fluorite-type PbF2, started as fluorite / r2SCAN (remark: doubtful: it includes the strain energy of another functional's geometry) / formation energy per atom -2.6 eV per atom [measured: formation enthalpy -676.13 kJ/mol, or -2.3359 eV/atom (beta)]